With r2SCAN+rVV10//rev-vdW-DF2, we obtain for the reaction Ti(CH3CH(CH3)O)3(CH3C(CH3)O)* → Ti(CH3CH(CH3)O)3* + CH3C(CH3)O* on N/Ti-terminated TiN(100) (remark: the same calculation in rev-vdW-DF2 missed its lab check) an Ea from the adsorbed reactant of 1.95 eV. With harmonic transition-state theory on rev-vdW-DF2, we obtain for the reaction Ir(C2H4)* → Ir* + C2H4* on Ir(111) precovered with 9.7 Zn per nm² (1.03 nm² cell) (remark: this method missed its lab check on clean surfaces' barriers; the surface itself rearranges; only an estimate, as no saddle converged) a 200 °C forward rate constant, log10(k/s⁻¹) of -4.6, a 300 °C forward rate constant, log10(k/s⁻¹) of -1.5, a 400 °C forward rate constant, log10(k/s⁻¹) of 0.6 and a log10 of the reverse rate constant in s⁻¹ at 300 °C, per site at unit coverages of 7.5. Calculations on an In atom (bonded to 5 O; to 6 O without the defect; 2.67 Å from the defect) at an O vacancy (charge +2; the missing O was bonded to 1 In, 2 Ga and 1 Zn; nearest metals Ga at 1.9 Å, Ga at 2.2 Å, Zn at 2.3 Å, In at 2.7 Å and Ga at 3.0 Å) in a-In–Ga–Zn–O with cation ratio In:Ga:Zn = 2:3:1 with DFT (r2SCAN) (remark: such values missed their lab check, which had only other elements; a learned potential made the glass) yield a quadrupole coupling constant C_Q of ¹¹⁵In of -143 MHz and a quadrupolar asymmetry parameter ηQ of 0.82. Calculations on the gas-phase oxidative addition Ru(cymene) + H2 → RuH2(cymene) (cymene: p-cymene) with ωB97X-D3(BJ) (ωB97X-V for some structures) yield a transition-state entropy at 298 K and 1 bar (relative to the separated reactants, triplet path, step 2 of 2) of -111.2 J/(mol K) and a zero-point contribution to the transition-state enthalpy (relative to the separated reactants, triplet path, step 2 of 2) of 8.5 kJ/mol. With r2SCAN+rVV10//rev-vdW-DF2, we obtain for atomic H adsorbed on Al-terminated θ-CuAl2(001) precovered with 9.6 Cl per nm² (1.46 nm² cell) (remark: the same calculation in rev-vdW-DF2 missed its lab check on clean surfaces; the surface itself rearranges; the layer has a lower arrangement that the search missed; may include a further rebuilding of the surface) a formation energy referenced to gas-phase H₂ of -0.25 eV and an adsorption energy penalty vs. the clean surface (positive = weaker binding) of -0.18 eV. Calculations on HCOOH on an unpassivated rutile TiO₂(110) surface (coverage 0.87 per nm², reacted: split into CHO2 (on Ti) and H (on O), 1 O-H bond opened) with HSE06-D3//r2SCAN+rVV10 (remark: depends on the slab's thickness; other products may be lower) yield a reactive adsorption energy relative to the gas-phase molecule (negative = exothermic) of -2.17 eV. Calculations on an As_2O≡Ga• centre near the interface of Al₂O₃ on Ga-terminated GaAs(001) (0.8 Å into the GaAs from interface 1, the upper cation-terminated (001) face of GaAs against Al2O3, total charge +1, reaction: Ga-H + H in a bond of the channel → bare Ga + H2) with HSE06 + transition-state theory with a kT/h prefactor (remark: one path at one site in one model; the bonds that change differ from those named; not checked against measurements) yield a log10 of the backward rate constant in s⁻¹, including ZPE correction, at 125 °C of 0.2 and a log10 of the backward rate constant in s⁻¹, including ZPE correction, at 400 °C of 5.6. Calculations on the gas-phase dissociative electron attachment e⁻ + Te(vinyl)Cl → TeCl⁻ + C2H3 with ωB97M-V//ωB97X-D3(BJ) (remark: not checked against measurements) yield a thermodynamic threshold (T = 0 K) of 0.27 eV. Calculations on TiO₂ (rutile) ((100) film clamped to the lattice of RuO2, space group Pnn2) with DD-PBE0 on r2SCAN+rVV10 geometries (remark: not checked against measurements) yield a theoretical E_gap of 3.24 eV. Calculations on the gas-phase dissociation SiF(NH2)3⁺ → Si(NH2)3 + F⁺ with ωB97M-V//ωB97X-D3(BJ) (remark: not checked against measurements) yield an E_diss at 0 K of 15.48 eV. With r2SCAN on r2SCAN+rVV10 geometries, we obtain for a Cl atom (in Cl3Hf; bonded to Hf) of the adsorbed product of the step N-H* + HfCl4 → N-HfCl3* + HCl on β-Si₃N₄(0001) slab terminated by 6.0 NH₂ and 6.0 NH per square nanometer of surface (coverage 0.67 per nm²) (remark: the product may have lower forms) a ground-state partial charge on Cl from Bader analysis of -0.69 e, a net Bader charge of the core-ionized chlorine atom, core-hole charge included of 0.05 e and a gain in QTAIM electron population of the adsorbate due to the core hole (exaggerates the charge transfer) of 0.23. Calculations on an O atom (bonded to 3 In and 1 Zn; 3.04 Å from the defect) at an O vacancy holding two H (charge 0; as two H on metals; the missing O was bonded to 2 In and 1 Zn; nearest metals Zn at 1.9 Å, In at 2.0 Å, In at 2.1 Å, In at 3.1 Å and In at 3.4 Å) in amorphous In-Zn oxide (In:Zn = 1:1) with HSE06 on r2SCAN geometries (remark: such values missed their lab check; a learned potential made the glass; includes a lasting rearrangement of the glass; the sign means little, as η is near 1) yield a C_Q (e²qQ/h) of ¹⁷O of -1.93 MHz. With DFT (r2SCAN), we obtain for NiAl (space group Pm-3m) (in compression along [110], other stresses relaxed) an E_strain at 0.8% compressive strain of 0.5 meV atom⁻¹, an E_strain at 2% compressive strain of 3.2 meV atom⁻¹, an E_strain at 4% compressive strain of 12.7 meV atom⁻¹, an E_strain at 6% compressive strain of 28.1 meV atom⁻¹, an E_strain at 8% compressive strain of 48.6 meV atom⁻¹ and an E_strain at 10% compressive strain of 72.6 meV atom⁻¹. Calculations on the reaction N-H* + SiH3(NiPr2) → N-SiH3* + HNiPr2 (first ligand exchange) on AlN(101̄0) surface with every top-layer Al capped by one NH₂ and every top-layer N capped by one H (0.93 nm² cell) with transition-state theory on rev-vdW-DF2//r2SCAN+rVV10 (remark: r2SCAN+rVV10 missed its lab check on barriers; a higher saddle may lie on the way) yield a log10 of the surface reaction rate constant in s⁻¹, starting from the adsorbed state, at 100 °C of 0.5, a log10 of the surface reaction rate constant in s⁻¹, starting from the adsorbed state, at 200 °C of 2.7, a log10 of the surface reaction rate constant in s⁻¹, starting from the adsorbed state, at 300 °C of 4.2 and a log10 of the surface reaction rate constant in s⁻¹, starting from the adsorbed state, at 400 °C of 5.2. With r2SCAN+rVV10, we obtain for SiMe3(NHSiMe3) adsorbed on Si(100)-(2×1), with one H on each dimer atom (coverage 0.85 per nm², intact) a q_ads (Bader, net) of -0.01 e and a vacuum-level change caused by the adsorbate of -0.05 eV. Calculations on inward hopping of N at the Si termination of C54-TiSi₂(111) (axes a < b < c, 1.5 N atoms/nm², from its most stable site on the surface to that up to 2.15 Å deep) with RPBE on rescaled rev-vdW-DF2 geometries (remark: not checked against measurements; the clean surface is partly reconstructed) yield a ZPE-uncorrected overall barrier of 1.17 eV.